Simulation summary

compound & case & theory & remark & interatomic distance between bonded O and Si atoms [Å] & shortest H···acceptor distance among hydrogen bonds accepted from O [Å] & H···A distance as acceptor A in N–H···A [Å] \\
\hline
SiO₂(101) (α-cristobalite, single SiOH: 4.9 nm⁻²) & surface O atom (bonded to Si; accepting an H bond from N, accepting 2 H bonds from O; 0.3 Å below the adsorbate-free surface's top heavy atom) beside reacted N,N'-dimethylacetamidine (turned into C4H11N2 (with H from the slab, with no bond to the surface)), 0.61 nm⁻² coverage & r2SCAN+rVV10 & other products may be lower & 1.58 & 2.09 & 1.62 \\